[r2SCAN ΔSCF on r2SCAN+rVV10 geometries] Mo(110)-(2×1) with 0.5 ML of O in threefold hollow sites, C atom (in C2H5; bonded to 2 H and C, and to 2 Mo of the surface) of reacted ZnEt2 (split into C2H5Zn (on Mo) and C2H5 (on Mo)), at a coverage of 0.89/nm² (remark: its lab check passed, but had no case like this; other products may be lower): C 1s binding energy (referenced to the Fermi level, calibrated to one measured line) = 283.46 eV
[PBEsol on HSE06 geometries] SiO2 on Si(001) under 1.5% biaxial compression, Si dangling bond (backed by three Si, a model of the Pb1 centre) (charge +1; 1.4 Å into the Si from the interface; nearest its centre are Si at 0.0 Å, Si at 2.3 Å and Si at 2.3 Å) in a stack (remark: atoms' shifts narrowly missed their lab check; one small model of the interface): initial-state Si 2p XPS shift produced by the defect at a single atomic site 0.0 Å from its center = 1.34 eV, defect-induced Si 2p core-level binding energy shift (initial-state approximation, single atom at 2.3 Å from the defect centre, lower-valued of 2 groups there) = 0.51 eV, defect-induced Si 2p core-level binding energy shift (initial-state approximation, single atom at 2.3 Å from the defect centre, higher-valued of 2 groups there) = 0.63 eV, initial-state Si 2p XPS shift produced by the defect at a single atomic site 2.4 Å from its center = 0.56 eV, initial-state Si 2p XPS shift produced by the defect at a single atomic site 3.1 Å from its center = 0.58 eV, initial-state O 1s XPS shift produced by the defect at a single atomic site 3.2 Å from its center = 0.39 eV
[optB88-vdW//rev-vdW-DF2] reaction Al(N(CH3)2)(EtCp)* → Al(N(CH3)2)* + (EtCp)* on Al/Ir-terminated IrAl(110) (remark: this method puts whole depositions too far uphill): reaction energy relative to isolated adsorbed species, without coadsorbate interactions = -0.14 eV
[DFT-HSE06] beta-Si₃N₄, C incorporated on the N sublattice adjacent to H at an interstitial site (C(N)–Hᵢ), charge -1, spin 1/2, on the N site with 3 Si at a mean 1.74 Å, about Cs symmetry, nucleus: Si with 4 N at 1.70 to 1.73 Å, 3.12 Å from the atom with the most spin (remark: this charge is never the stable one; the isotropic part lacks core polarization): isotropic part of the ²⁹Si hyperfine tensor = -126 MHz, ²⁹Si anisotropic HFCC A_aniso (A∥ = A_iso + 2A_aniso) = -6.06 MHz